DFT results

monoclinic HfO2 (P21/c), Ir_Hf defect, spin state with total moment 1 μB for defect charge -4 and 0 μB for defect charge -5, metastable form of the defect at charge -4 by DD-r2SCAN (remark: it has rearranged away from the named sites; one charge is never the lowest (negative U); an unsure charge correction) => generalized coordinate change ΔQ, charge states -4/-5 3.63 amu^½ Å, maximum displacement of any atom between the q = -4 and q = -5 geometries 0.17 angstrom
Ge, Ti_Ge defect, spin state with total moment 1 μB for defect charge -1 and 2 μB for defect charge -2, metastable form of the defect at charge -1 by r2SCAN meta-GGA (remark: it has rearranged away from the named sites; a lower state was found; one charge would lose its carrier to a band; this level is far from its measurements) => generalized coordinate change ΔQ, charge states -1/-2 1.91 amu^½ Å, maximum displacement of any atom between the q = -1 and q = -2 geometries 0.09 angstrom
alpha-Al2O3 (R-3c), Se_O defect, net magnetization 0 μB (q = +2), 1 μB (q = +1) by HSE06 hybrid DFT (remark: one charge is never the lowest (negative U)) => generalized coordinate change ΔQ, charge states +2/+1 7.62 amu^½ Å, maximum displacement of any atom between the q = +2 and q = +1 geometries 0.80 angstrom
GaInO4Zn (P2/m), N_O defect, cation-ordered structure, O site coordinated by 3 In + 1 Zn (mean distance 2.12 Å), total magnetic moment 0 μB for q = +5 and 1 μB for q = +4 by HISS (remark: it has rearranged away from the named sites; an unsure charge correction) => generalized coordinate change ΔQ, charge states +5/+4 3.69 amu^½ Å, maximum displacement of any atom between the q = +5 and q = +4 geometries 0.17 angstrom